- Cs4Rb2SbP (P-6m2): PBEsol (remark: without LO-TO splitting) ω<sub>max</sub>(Γ) 119 cm-1
- LuBiO4 (P21/c): r²SCAN+D3(BJ) (remark: without LO-TO splitting) ω<sub>max</sub>(Γ) 679 cm-1
- Li<sub>3</sub>GdSb<sub>2</sub> (P-3m1, No. 164): PET-OMat-S (machine-learned potential) (remark: without LO-TO splitting) ω<sub>max</sub>(Γ) 383 cm-1
- SrZnC<sub>2</sub>O<sub>6</sub> (R-3, No. 148): MACE-MPA-0 (machine-learned potential) (remark: without LO-TO splitting) ω<sub>max</sub>(Γ) 1359 cm-1
- NaLaZr<sub>2</sub>O<sub>6</sub> (R3, No. 146): SevenNet-0+D3(BJ) (machine-learned potential) (remark: without LO-TO splitting) ω<sub>max</sub>(Γ) 764 cm-1
- InScN<sub>2</sub> (Pmc2<sub>1</sub>, No. 26): PET-OMAD-S (machine-learned potential) (remark: without LO-TO splitting) ω<sub>max</sub>(Γ) 597 cm-1
- Lu<sub>2</sub>BiO<sub>2</sub> (I4/mmm, No. 139): PBEsol (remark: without LO-TO splitting) ω<sub>max</sub>(Γ) 564 cm-1
- Lu<sub>2</sub>PBi (P4/nmm, No. 129): PBEsol (remark: without LO-TO splitting) ω<sub>max</sub>(Γ) 331 cm-1
- ScSe<sub>4</sub> (P4/mcc, No. 124): PBEsol (remark: without LO-TO splitting) ω<sub>max</sub>(Γ) 264 cm-1
- CuAuNiSn<sub>2</sub> (P3m1, No. 156): PET-OMat-S (machine-learned potential) (remark: without LO-TO splitting) ω<sub>max</sub>(Γ) 205 cm-1
- Hf<sub>3</sub>V (Cmcm, No. 63): PET-OMat-S (machine-learned potential) (remark: without LO-TO splitting) ω<sub>max</sub>(Γ) 266 cm-1
- ScZrRuIn (P4mm, No. 99): BEEF-vdW (remark: without LO-TO splitting) ω<sub>max</sub>(Γ) 253 cm-1
- HfMoCo<sub>2</sub>Si<sub>4</sub> (Pmmm, No. 47): HSE06 (remark: without LO-TO splitting) ω<sub>max</sub>(Γ) 419 cm-1
- IrCoPb2 (P4/mmm): MACE-MPA-0 (machine-learned potential) (remark: without LO-TO splitting) ω<sub>max</sub>(Γ) 114 cm-1
- VWRh<sub>10</sub> (Imm2, No. 44): SevenNet-0 (machine-learned potential) (remark: without LO-TO splitting) ω<sub>max</sub>(Γ) 207 cm-1
- Ca<sub>3</sub>Hg<sub>2</sub>As<sub>4</sub> (C2/m, No. 12): PET-OMat-S (machine-learned potential) (remark: without LO-TO splitting) ω<sub>max</sub>(Γ) 216 cm-1
- ZrTa<sub>2</sub>Fe<sub>3</sub> (P4/mmm, No. 123): HSE06 (remark: doubtful; without LO-TO splitting) ω<sub>max</sub>(Γ) 230 cm-1
- C6F8O4 (P-1), at 3 GPa: HSE06+D3(BJ) (remark: without LO-TO splitting) ω<sub>max</sub>(Γ) 1876 cm-1
- ludlamite (H<sub>8</sub>Fe<sub>3</sub>P<sub>2</sub>O<sub>12</sub>): r2SCAN (remark: without LO-TO splitting) ω<sub>max</sub>(Γ) 3407 cm-1
- Cs<sub>2</sub>ZnI<sub>4</sub> (P2<sub>1</sub>/m, No. 11): PET-MAD-S 1.6+D3(BJ) (machine-learned potential) (remark: without LO-TO splitting) ω<sub>max</sub>(Γ) 191 cm-1
- GaIn<sub>2</sub>B<sub>2</sub>P<sub>4</sub>N (Imm2, No. 44): PET-MAD-S 1.6 (machine-learned potential) (remark: without LO-TO splitting) ω<sub>max</sub>(Γ) 802 cm-1
- Ti<sub>3</sub>MnPd<sub>4</sub> (P4/mmm, No. 123): PET-OMat-S (machine-learned potential) (remark: without LO-TO splitting) ω<sub>max</sub>(Γ) 299 cm-1
- Cr<sub>8</sub>Pt (I4/mmm, No. 139): SevenNet-l3i5 (machine-learned potential) (remark: without LO-TO splitting) ω<sub>max</sub>(Γ) 342 cm-1
- HfTaV2O6 (R3): MACE-MPA-0 (machine-learned potential) (remark: not the ground state; without LO-TO splitting) ω<sub>max</sub>(Γ) 592 cm-1
- V<sub>2</sub>PdAu (P4/mmm, No. 123): PBEsol (remark: without LO-TO splitting) ω<sub>max</sub>(Γ) 233 cm-1
- Zn<sub>3</sub>HfRh<sub>8</sub> (P3m1, No. 156): PBEsol (remark: without LO-TO splitting) ω<sub>max</sub>(Γ) 359 cm-1
- Rb<sub>2</sub>Si<sub>3</sub>Te<sub>5</sub> (C2/m, No. 12): PET-MAD-S 1.6 (machine-learned potential) (remark: without LO-TO splitting) ω<sub>max</sub>(Γ) 324 cm-1
- BaCdBiBr (P4/nmm, No. 129): vdW-DF-C09 (remark: without LO-TO splitting) ω<sub>max</sub>(Γ) 148 cm-1
- Hf2Zr2O (P4/mmm): SevenNet-0 (machine-learned potential) (remark: without LO-TO splitting) ω<sub>max</sub>(Γ) 316 cm-1
- Rh2AuGe (Fm-3m): SevenNet-0 (machine-learned potential) (remark: without LO-TO splitting) ω<sub>max</sub>(Γ) 136 cm-1
- TaNbAs<sub>2</sub> (Imm2, No. 44), +1.2% biaxial strain in the (001) plane: PET-OMat-S (machine-learned potential) (remark: without LO-TO splitting) ω<sub>max</sub>(Γ) 263 cm-1
- Sr2Au2Bi (Cmmm): PBEsol (remark: without LO-TO splitting) ω<sub>max</sub>(Γ) 128 cm-1